{"compound": "AlB2-type scandium diboride", "system": "substitutional barium on the scandium site, 1 out of 8", "method": "AM05", "remark": "doubtful: it includes the strain energy of another functional's geometry", "energy of substitution [eV]": 7.30}